DFT results

Calculations on the reaction H* + H* → H2(g) (recombinative desorption) at two neighbouring top atoms (Ga-H and Ga-H) on H-covered GaN(0001), with one Mg atom in the nearest like top site that isn't bonded to the site (three-quarters of the surface atoms H-terminated, A = 1.05 nm² per cell) with HSE06-D3(BJ)//r²SCAN+rVV10 (remark: not checked against measurements; other bonds change too; the surface rearranged as it relaxed) yield a reaction energy ΔE_r to the isolated products of 0.28 eV, a reaction energy to the adsorbed products, before desorption of 0.06 eV and a desorption energy of the gaseous product of 0.23 eV.